{"formula": "self-trapped holes (a peroxide at charge +2) in amorphous In-Ga-Zn oxide (In:Ga:Zn = 1:1:2)", "case": "on atoms within a few Å of an O site at the top of the valence band, originally bonded to Zn at 1.95 Å, Zn at 2.02 Å, In at 2.12 Å, In at 2.35 Å", "xc": "HISS", "remark": "a learned potential made the glass; not checked against measurements, and a related check on crystals missed; one site in one model", "charge-state transition level (2+/0) under the CBM [eV]": 2.49, "charge-state transition level (2+/0) referenced to the VBM [eV]": 1.02}
{"formula": "C2H3N4⁻ binding to [In(H2O)6]³⁺ in water (giving [In(C2H4N4)(OH)(H2O)4]²⁺ + H2O)", "case": "ligand, in any protonation state: 3-amino-1,2,4-triazole", "xc": "ωB97M-V/SMD//B3LYP-D4 with no outer waters", "remark": "this method missed its lab check; the method's mean absolute error on like measurements is 8.1 log units", "common logarithm of the equilibrium binding constant at 25 °C": 21.7, "standard Gibbs energy of reaction (ΔrG°) at 25 °C [kJ mol⁻¹]": -123.7}
{"formula": "gaseous MoF5", "case": "10 Pa mixed with 100 Pa of N2", "xc": "ωB97M(2)//PBE0-D3(BJ)", "remark": "not checked against measurements; a ground state's spin is unsure", "log₁₀ of the equilibrium monomer fraction on a formula-unit basis at 100 °C": -2.8, "log₁₀ of the equilibrium monomer fraction on a formula-unit basis at 200 °C": -0.2, "log₁₀ of the equilibrium monomer fraction on a formula-unit basis at 300 °C": 0.0, "log₁₀ of the equilibrium monomer fraction on a formula-unit basis at 400 °C": 0.0}
{"formula": "FeSi2", "sg": "P4/mmm", "case": "iron atoms randomly occupying silicon lattice sites, Mott two-current model, 6.2 in every 100 lattice sites, equivalent to 9% of Si sites, spins initialized ferromagnetically, lattice vibrations neglected, direction-averaged", "xc": "LDA + Kubo-Greenwood on PBEsol geometries", "remark": "not checked against measurements; spin mixing could raise it; the true value may be far higher, owing to localization; the host has few or slow carriers, so it may be off severalfold; functionals differ widely on it", "ρ_res [μΩ-cm]": 323, "ρ_res/c (c = defect concentration) [μΩ cm per % of sites]": 52}
{"formula": "t-phase HfO2 (P42/nmc) with 18.8% In (cation-site basis) and 4.69% compensating O vacancies (O-site basis)", "case": "cell and ions relaxed to zero stress, single Hf26In6O61 SQS cell", "xc": "r2SCAN+rVV10", "remark": "the tetragonal cell is distorted, and is tetragonal only on average", "V per cation [Å³]": 33.09}
{"formula": "methylated amorphous SiO2 with 2.8 Si-CH3/nm² and 1.4 OH/nm² (model of SiOCH)", "case": "reaction O-H* + Mo(NtBu)2(NMe2)2 → O-Mo(NtBu)2(NMe2)* + HNMe2 (Mo(NtBu)2(NMe2)2 = bis(tert-butylimido)bis(dimethylamido)molybdenum), 1.45 nm² supercell", "xc": "r2SCAN+rVV10", "remark": "one patch of a glass that a learned potential made; the slab may have a lower form", "q_Bader of the reacting H atom at the transition state [e]": 0.59, "q_Bader of the reacting Mo atom at the transition state [e]": 2.25, "q_Bader of the reacting N atom at the transition state [e]": -1.19}
{"formula": "SiGe (space group F-43m) doped with 8.7×10²⁰ cm⁻³ B occupying 3.7% of the Si sublattice", "case": "chemically ordered alloy, periodic neutral impurities, r2SCAN lattice of the undoped host, spin-orbit coupling neglected", "xc": "HSE06 on r2SCAN geometries", "remark": "not checked against measurements", "host-core-aligned shift of the valence band maximum (VBM) with doping [eV]": 0.116, "valence-band-edge spectral weight after doping [%]": 99, "VBM weight on B [%]": 2.0, "ΔEC on doping (host-core aligned) [eV]": 0.066, "spectral weight retained by the conduction band edge [%]": 99, "projection of the CBM state onto B [%]": 0.8}
{"formula": "gas-phase reaction Rh(EtCp)(chd) → Rh(chd) + EtCp", "case": "chd: 1,3-cyclohexadiene", "xc": "ωB97M-V//PBE0-D3(BJ)", "remark": "not checked against measurements; unsure, as CCSD(T) disagrees; a structure keeps a stray imaginary mode", "enthalpy change for the reaction at 298 K [kJ mol⁻¹]": 431.4}
{"formula": "cyclo[C(CHC)CCHCHCH]* → cyclo[C(CHC)CCCHCH]* + H* on Rh(211)", "xc": "r2SCAN+rVV10//rev-vdW-DF2", "remark": "the same calculation in rev-vdW-DF2 missed its lab check; the slab's lower magnetic state isn't used", "barrier height from the adsorbed reactant to the transition state [eV]": 0.73}
{"formula": "the reaction RuCl2(CO)2* → RuCl(CO)2* + Cl* on Al-terminated RuAl(100)", "xc": "RPBE//rev-vdW-DF2", "remark": "this method puts whole depositions too far uphill", "reaction energy E_rxn, non-interacting separate adsorbates [eV]": -1.09}
{"formula": "the gas-phase reaction Ru(Me-amd)2 → Ru(Me-amd) + Me-amd", "case": "Me-amd: N,N'-dimethylacetamidinato", "xc": "r2SCAN-D4//PBE0-D3(BJ)", "remark": "not checked against measurements; a ground state's spin is unsure", "bond strength as the dissociation enthalpy at T = 298 K [kJ mol⁻¹]": 434.3}
{"formula": "an isolated pair of neutral Pb and Bi atoms", "case": "lowest electronic state found, relative to the separate atoms", "xc": "scalar-relativistic ωB97M-V", "remark": "not checked against measurements; lacks spin-orbit coupling, which matters here", "interaction energy at a separation of 1.2 Å [eV]": 188.1, "interaction energy at a separation of 1.3 Å [eV]": 122.2, "interaction energy at a separation of 1.4 Å [eV]": 79.93, "interaction energy at a separation of 1.5 Å [eV]": 52.38, "interaction energy at a separation of 1.6 Å [eV]": 34.22, "interaction energy at a separation of 1.8 Å [eV]": 13.95}
{"formula": "the reaction MoCl5* → MoCl4* + Cl* on Mo(110) precovered with 5.3 Cl per nm²", "case": "1.12 nm² cell", "xc": "optB88-vdW//rev-vdW-DF2", "remark": "the same calculation in rev-vdW-DF2 missed its lab check on clean surfaces' barriers; the layer rearranges into a higher form than its reference, and a lower one may exist; the barrier may be too low, as DFT didn't follow the whole path", "transition-state energy relative to the gas-phase reactant [eV]": -4.17}
{"formula": "the reaction CH2NH* → CHNH* + H* on Si-terminated CoSi2(111)", "xc": "rev-vdW-DF2", "remark": "not checked against measurements", "reaction energy E_rxn, non-interacting separate adsorbates [eV]": 0.10}
{"formula": "amorphous InGaZnO4 capped with amorphous SiO2", "case": "In atom (bonded to 5 O at 2.09 to 2.20 Å; 0.9 Å into the amorphous InGaZnO4 from the interface) in a stack", "xc": "r2SCAN ΔSCF on HSE06 geometries", "remark": "atoms' shifts narrowly missed their lab check; one small model of the interface", "In 3d XPS peak shift towards higher binding energy from the average position inside the amorphous InGaZnO4 [eV]": 0.91}
{"formula": "NiSi", "sg": "Pnma", "case": "isolated 0.84 nm thick (001) slab, atomic layers: 12, termination: Si on Ni (both surfaces), as-cut outer layer spacing: 0.59 Å, adsorbate: F (ordered, top surface), coverage: 5.9 atoms/nm², temperature: 300 K, current direction: [010]", "xc": "RPBE on rescaled r2SCAN geometries", "remark": "not checked against measurements; for the clean film: a slightly lower magnetic state may exist", "fraction of the adsorbate-free film's ballistic conductance along the same lattice direction": 0.880}